Simulation summary

Task: estimate the BLYP result for the calcium cobalt nickel oxide Ca<sub>2</sub>CoNiO<sub>2</sub> (I-42m).
Answer: DOS within ~0.4 eV of E<sub>F</sub> 0.460 states/eV per atom, spin polarization P close to the Fermi level -83.60 % and largest local magnetic moment (spin contribution) 0.920 Bohr magnetons